Simulation summary

model SiOCH: methylated a-SiO$_2$, 2.8 Si-CH$_3$ nm⁻², 1.4 OH nm⁻², reaction [C2H3O2]* + RuCpEt(CO)2 → [C2H3O2]Ru(C5H5)Et(CO)* + CO (RuCpEt(CO)2 = dicarbonyl(cyclopentadienyl)(ethyl)ruthenium) at a full inhibitor layer of acetic acid (bound by AcOH + OH* → C2H3O2* + H2O; 0.7 per nm²), 10 Pa gas pressure, 1.45 nm² cell by transition-state theory on HSE06-D3(BJ)//r2SCAN+rVV10 (remark: not checked against measurements; an unconfirmed saddle; one patch of a glass that a learned potential made; the slab may have a lower form; with estimated vibrations) => decadic logarithm of the rate coefficient in s⁻¹ for reaction out of the adsorbed state at 250 °C -11.7